NbNi$_9$As$_2$ (P4/mmm) was studied in DFT (r2SCAN), where its n(Nb 4d) per atom summed over filled states equals 4.3, its normalized first moment of the occupied Nb 4d projected density of states about E$_F$ equals -3.84 eV, its n(Ni 3d) per atom summed over filled states equals 8.8, its normalized first moment of the occupied Ni 3d projected density of states about E$_F$ equals -2.29 eV, its n(As 4s) per atom summed over filled states equals 1.7 and its normalized first moment of the occupied As 4s projected density of states about E$_F$ equals -12.72 eV.

Within r2SCAN shifted to the HSE06 gap, Ag$_2$F$_5$ (C2/m) is found to have a calculated absorption threshold measured from the band-gap energy of 0.05 eV, a lowest photon energy with direct absorption coefficient α$_{dir}$ ≥ 10 μm⁻¹ of 1.81 eV, a direct contribution to the absorption coefficient at 589 nm of 34 per μm and a photovoltaic efficiency limit of a 0.5 μm film from direct optical transitions of 26.6 %.

Pd9Al2Te (P4/mmm) was studied in DFT (r2SCAN), where its mean ε2 over 800–2500 nm (interband only, no Drude term) equals 45.

LaPtAuSn$_2$ (P4/nmm) was studied in DFT (r2SCAN), where its volume-normalised absorption cross-section of a small spherical particle in water over 400–700 nm equals 17 μm²/μm³ and its volume-normalised absorption cross-section of a small spherical particle in water over 700–1350 nm equals 7.7 μm²/μm³.

BaCuSb (P6$_3$/mmc) was studied in r2SCAN+rVV10, where its resistivity–mean free path product along the worst axis equals 544 ×10⁻¹⁶ Ω m².

Within DFT (r2SCAN), U$_3$NiRu$_2$Al$_3$ (P$\bar{6}$2m) is found to have a resistivity–mean free path product along the worst axis of 65.2 ×10⁻¹⁶ Ω m².

Within DFT (r2SCAN), La2Pd2Pt6Sb (Amm2) is found to have an electronic density of states at the Fermi level N(E$_F$) of 0.45 per eV per atom.

Within DFT (r2SCAN), HfZrBiAs (P$\bar{6}$m2) is found to have a shortest Hf–As bond length of 2.66 angstrom, a shortest Zr–As bond length of 2.69 angstrom, a shortest Hf–Bi bond length of 3.01 angstrom and a shortest Zr–Bi bond length of 3.03 angstrom.

Within r2SCAN+U, Tl2AgUBr8 (P2/m) is found to have an electron effective mass m* of 25.00 m0.

Within r2SCAN+rVV10, ZrSbS$_4$ (C2/m) is found to have a n(Zr 4d) per atom summed over filled states of 2.6, a n(Sb 5s) per atom summed over filled states of 1.7, a normalized first moment of the occupied Sb 5s projected density of states about E$_F$ of -9.40 eV, a n(Sb 5p) per atom summed over filled states of 2.3, a n(S 3p) per atom summed over filled states of 4.6 and a normalized first moment of the occupied S 3p projected density of states about E$_F$ of -2.83 eV.

Within DFT (r2SCAN), V$_3$C$_2$ (Cmcm) is found to have a V 3d partial density of states at the Fermi level per eV per V atom of 0.68 and a C 2p partial density of states at the Fermi level per eV per C atom of 0.067.

LaNiGa2Ge (Imm2) was studied in DFT (r2SCAN), where its shortest Ga–Ga distance equals 2.46 angstrom, its shortest Ni–Ge bond length equals 2.49 angstrom and its shortest La–Ge bond length equals 3.21 angstrom.

Within DFT (r2SCAN), Y5Sc (P-62m) is found to have a n(Y 4d) per atom summed over filled states of 2.1, a normalized first moment of the occupied Y 4d projected density of states about E$_F$ of -1.00 eV, a n(Sc 3d) per atom summed over filled states of 1.6 and a normalized first moment of the occupied Sc 3d projected density of states about E$_F$ of -0.83 eV.

Within r2SCAN+rVV10, C18H20N2NiO4 (P-1) is found to have a magnitude of e²qQ/h at the Ni site of 77.6 MHz and a maximum nickel nuclear quadrupole resonance (NQR) frequency of 39.4 MHz.

YMg$_3$Sn$_6$ (P2$_1$/m) was studied in DFT (r2SCAN), where its n(Y 4d) per atom summed over filled states equals 2.2, its normalized first moment of the occupied Y 4d projected density of states about E$_F$ equals -2.19 eV, its n(Sn 5s) per atom summed over filled states equals 1.6, its normalized first moment of the occupied Sn 5s projected density of states about E$_F$ equals -7.24 eV, its n(Sn 5p) per atom summed over filled states equals 3.0 and its normalized first moment of the occupied Sn 5p projected density of states about E$_F$ equals -2.87 eV.

CaRhIn$_5$ (P4/mmm) was studied in DFT (r2SCAN), where its resistivity–mean free path product along the worst axis equals 20.1 ×10⁻¹⁶ Ω m².